Calculated properties

atomic N adsorbed on amorphous SiO2 with 2.1 OSiMe3 and 2.1 OH per nm² (0.69 adsorbates per nm²) was studied in ωB97M-V//r2SCAN+rVV10 (remark: not checked against measurements; distant slab atoms move, so it may depend on the cell's size; one small patch, and a learned potential made the glass; the surface is metastable, as it has a lower form; at best metastable, as a reacted form is lower in r2SCAN+rVV10; a bond of the surface opens), where its adsorption energy (negative if bound) equals -1.06 eV and its binding energy relative to ½ N2 (negative = more stable than ½ N2) equals 3.95 eV.
aniline adsorbed on Si(110), with one H on each top Si atom (coverage 0.80 per nm², intact) was studied in rev-vdW-DF2//r2SCAN+rVV10 (remark: not checked against measurements), where its adsorption energy (negative if bound) equals -0.47 eV.